DFT results

The indium-cadmium pair (In_Ga–Cd_Ga) in wurtzite gallium nitride (charge 0, spin 1/2, about Cs symmetry, nucleus: Ga with 4 N at 1.89 to 1.95 Å, 3.91 Å from the atom with the most spin, mean of 2 alike) was studied in HSE06 hybrid DFT (remark: the isotropic part lacks core polarization), where its ⁶⁹Ga principal hyperfine coupling constant (smallest in magnitude) equals -24.8 MHz, its intermediate-magnitude principal value of the ⁶⁹Ga hyperfine tensor equals -25.4 MHz and its gallium-69 hyperfine parameter along the principal axis of strongest coupling equals -26.4 MHz.